First-principles data

Q: What does HSE06 hybrid DFT give for a (100)-oriented TlAgI2 surface (I4/mcm) (slab thickness = 8.2 Å)?
A: The electron affinity is 4.03 eV.

Q: What does WC give for a (010)-oriented Al2InP3 surface (Cc) (slab thickness = 5.9 Å)?
A: The electron affinity is 4.70 eV.

Q: What does DFT-LDA give for a 2D sheet of diindium trisulfide (In2S3)?
A: The electron affinity is 5.24 eV.

Q: What does SG4 give for the (11-20) surface of Rb2K2CdP2 (R-3m) (8.7 Å film)?
A: The electron affinity is 2.22 eV.

Task: estimate the r2SCAN meta-GGA result for a (100)-oriented HgBeS2 surface (Pna21) (slab thickness = 12.8 Å).
Answer: electron affinity 4.19 eV

Task: estimate the r2SCAN meta-GGA result for a (11-20)-oriented hexagonal lanthanum oxysulphide surface (slab thickness = 8.0 Å).
Answer: electron affinity 1.45 eV

Task: estimate the PBEsol+U result for a (100)-oriented VZnAgO4 surface (I-4) (slab thickness = 12.6 Å).
Answer: electron affinity 4.49 eV

Task: estimate the HSE12 result for a (100)-oriented In2CuAsS2 surface (I-4m2) (slab thickness = 4.1 Å).
Answer: electron affinity 3.79 eV